Simulation summary

Al4NPAs2 in Pmm2 by r2SCAN meta-GGA -> N(E) within ~0.4 eV of EF 0.026 states/eV per atom